The (112) surface of D022 TaPt3 [I4/mmm] was studied in DFT (r2SCAN), where its vacuum work function equals 5.16 eV.
Within DFT (PBEsol), the (10-12) facet of ScZr$_2$N$_3$ [P-3m1] is found to have a vacuum work function of 2.29 eV.
The (10-16) surface of Ti5GeN4 [P63/mmc] was studied in DFT (r2SCAN), where its vacuum work function equals 4.01 eV.
Within DFT (r2SCAN), the (110) surface of Pd2AgCd [I4/mmm] is found to have a vacuum work function of 4.31 eV.
The (0001) facet of CuTi$_3$S$_6$ [R-3] was studied in DFT (r2SCAN), where its vacuum work function equals 4.70 eV.
Within DFT (r2SCAN), the (100) facet of rock-salt ThGe is found to have a vacuum work function of 3.89 eV.
Within r²SCAN+rVV10, the (001) facet of TiTe$_3$ [P2$_1$/m] is found to have a vacuum work function of 4.83 eV.
The (110) facet of La$_2$YMg$_2$ [I4/mmm] was studied in DFT (r2SCAN), where its vacuum work function equals 3.31 eV.
Within DFT (r2SCAN), the (203) facet of Zr$_6$Ti$_2$Re [C2/m] is found to have a vacuum work function of 3.45 eV.
The (110) facet of BiRu$_2$O$_7$ [I2$_1$2$_1$2$_1$] was studied in DFT (r2SCAN), where its vacuum work function equals 6.32 eV.
Within DFT (r2SCAN), the (100) facet of ScTi$_2$Ru$_3$ [Cmmm] is found to have a vacuum work function of 4.32 eV.
Within DFT (PBEsol), the (101) surface of CaPd [Cmcm] is found to have a vacuum work function of 2.96 eV.
Within DFT (r2SCAN), the (101) surface of LiMnIr6 [Pmmm] is found to have a vacuum work function of 4.78 eV.
The (001) facet of LiGe [I4$_1$/amd] was studied in DFT (r2SCAN), where its vacuum work function equals 3.20 eV.
Within DFT (r2SCAN), the (101) facet of HfGe$_2$ [Fddd] is found to have a vacuum work function of 4.76 eV.
Within DFT (r2SCAN), the (101) facet of TiRu$_4$BeSi$_2$ [I4$_1$/amd] is found to have a vacuum work function of 4.34 eV.
The (100) facet of V$_2$Mn$_5$Co$_2$Al$_3$ [I4mm] was studied in DFT (r2SCAN), where its vacuum work function equals 4.66 eV.
The (10-1) surface of HfTi5N6 [C2/m] was studied in DFT (r2SCAN), where its vacuum work function equals 2.61 eV.
Within DFT (r2SCAN), rhombohedral TbFe6Ge4(01-12) [R-3m] is found to have a vacuum work function of 4.66 eV.
The (211) facet of TiTaRe$_2$ [P4/mmm] was studied in DFT (r2SCAN), where its vacuum work function equals 4.31 eV.
The (100) facet of OsPS [P2$_1$/c] was studied in r²SCAN+rVV10, where its vacuum work function equals 5.03 eV.
The (0001) surface of ZnSi2C2 [R-3m] was studied in DFT (r2SCAN), where its vacuum work function equals 3.93 eV.
The (11-22) facet of Ti$_2$Nb [P6/mmm] was studied in DFT (r2SCAN), where its vacuum work function equals 3.88 eV.
Within DFT (r2SCAN), the (10-15) facet of Lu$_3$B$_3$N [P-3m1] is found to have a vacuum work function of 3.11 eV.
The (110) surface of Cu2In3Sn [Fmm2] was studied in DFT (PBEsol), where its vacuum work function equals 4.08 eV.
The (01-12) facet of Hf$_3$MoAl$_2$ [P-3m1] was studied in DFT (r2SCAN), where its vacuum work function equals 4.44 eV.
The (321) facet of CoNi$_2$Ga$_7$ [I4/mmm] (non-spin-polarized) was studied in DFT (r2SCAN), where its vacuum work function equals 4.31 eV.
Within DFT (r2SCAN), the (111) facet of Li$_3$Al [Pm-3m] is found to have a vacuum work function of 3.15 eV.
The (221) surface of Ni3Cu [Pm-3m] was studied in DFT (r2SCAN), where its vacuum work function equals 4.66 eV.
Within DFT (r2SCAN), the (310) facet of rutile PtO$_2$ is found to have a vacuum work function of 6.61 eV.
Within r²SCAN+rVV10, the (110) facet of TaAu$_2$ [I4/mmm] is found to have a vacuum work function of 4.96 eV.
The (101) facet of L10 PtHg was studied in DFT (PBEsol), where its vacuum work function equals 5.04 eV.